Compound  Space group  System  Method  Remark  Result
4H-SiC  P63mc  F on C's site next to a vacancy of Si, 4H polytype, charge 0, spin 1/2, on the hexagonal site of C and the quasi-cubic site of Si, about C1 symmetry, nucleus: F with 2 Si at 1.89 to 1.94 Å, part of the defect, 3.48 Å from the atom with the most spin  r2SCAN on HSE06 geometries  -  net spin on the atom (in its Voronoi cell) 0.001 electrons
elementary step Si(CH3)(CHCH2)* → SiCH3* + CH2CH* on θ-CuAl2(001) with Al termination  -  -  RPBE//rev-vdW-DF2  not checked against measurements  reaction energy (each species adsorbed separately) -0.29 eV